Simulation summary

[DFT-LDA] Mg2LaPt2(100) slab (I4/mmm, no. 139), film 8.1 angstroms in thickness (remark: doubtful: it includes the strain energy of another functional's geometry): surface energy = 1.24 J/m²
[r2SCAN-L] ordered In0.25Ga0.75S (R3m, no. 160), Zn replacing Ga (site 1 of 3), substitution level 1/12: calculated widest gap near the Fermi level = 1.137 eV, calculated gap between filled and empty levels = 0.000 eV
[HSE06 hybrid DFT] Sc4PdZnGa2(11-20) slab (R-3m, no. 166), film 9.3 angstroms in thickness: work function = 3.73 eV
[DFT-LDA] Y2BiSbO8(010) slab (Cmmm, no. 65), film 10.8 angstroms in thickness: electron affinity = 6.81 eV
[PET-MAD-S 1.6 (machine-learned potential)] Mg4RhAu2Ag (R-3m, no. 166): bulk modulus = 88 GPa
[r2SCAN meta-GGA] In4NP2As (P1, no. 1), Pb replacing In (site 3 of 4), substitution level 1/16: substitution energy = 0.95 eV
[PET-OMat-S (machine-learned potential)] Cu2Si (P-62m, no. 189), neutral Cu on the Si site (site 1 of 2), 27-atom supercell, Cu-rich conditions: formation energy = -0.36 eV
[r2SCAN+SOC] Ca2Y4Au4ZnAgIn6 (Imm2): volume = 22.8 Å³ per atom